Computed values

r2SCAN+U shifted to the HSE06 gap run on AgMn6(P3O10)(P2O7)2 [P21/m] finished: refractive index for 589 nm light polarised parallel to the b-axis = 1.70, refractive index at 589 nm at 34° to the c axis = 1.71, principal refractive index at 589 nm (16° from a) = 1.71
hybrid DFT (HSE06) run on monoclinic FePdBr6 [C2/m] finished: largest sphere-integrated Fe moment magnitude = 3.96 μB, largest sphere-integrated Pd moment magnitude = 0.43 μB
DFT (r2SCAN) run on triclinic CuRu2(P2O7)2 [P-1] finished: logarithmic derivative of the magnetic moment with respect to volume = 0.05, hydrostatic bulk modulus = 64.4 GPa
r2SCAN+rVV10 run on rhombohedral YHI2 [R3m] finished: minimum yttrium–hydrogen bond distance d_min = 2.30 Å, minimum yttrium–iodine bond distance d_min = 3.12 Å
DFT (r2SCAN) run on orthorhombic TlIrTeO6 [Imma] finished: energy separation to the next valence band of the same spin = 0.11 eV
r2SCAN+rVV10 run on orthorhombic Y3Te4 [Pbam] finished: volume-normalized absorption cross section of a small nanosphere in water (400–700 nm) = 6.7 μm²/μm³, volume-normalized absorption cross section of a small nanosphere in water (700–1350 nm) = 6.2 μm²/μm³
r2SCAN+rVV10 run on triclinic C19H12ClN5O2S [P-1] finished: occupation n_2p per C atom = 2.6, barycentre of the filled part of the C 2p band referenced to the valence band edge Ev = -5.63 eV, occupation n_1s per H atom = 0.7, barycentre of the filled part of the H 1s band referenced to the valence band edge Ev = -6.58 eV, occupation n_2p per O atom = 4.2, barycentre of the filled part of the O 2p band referenced to the valence band edge Ev = -5.60 eV
DFT (r2SCAN) run on tetragonal Mn3Co4Sb [I4/mmm], 121Sb Mössbauer spectrum finished: Sb isomer shift δ (vs. InSb) = 3.72 mm/s, Sb quadrupole coupling constant = -0.55 mm/s, zz component of the Sb electric-field-gradient tensor in its principal axis system = 1.25 ×10²¹ V/m², Sb quadrupolar asymmetry parameter ηQ = 0.00